DFT results

hybrid DFT (HSE06) gives Ge4AsP3 [I4mm] (at 9 GPa) (remark: without LO-TO splitting) a highest zone-center phonon of 368 cm⁻¹.
PET-OMAD-S (machine-learned potential) predicts that Mg3Hg3Se5Te [P3m1] (remark: without LO-TO splitting) has a highest zone-center phonon of 286 cm⁻¹.
HISS gives Nb2MoPd [P4/mmm] (remark: without LO-TO splitting) a highest zone-center phonon of 267 cm⁻¹.
rVV10 predicts that zirconium(IV) selenide (ZrSe2) [R-3m] (remark: without LO-TO splitting) has a highest zone-center phonon of 232 cm⁻¹.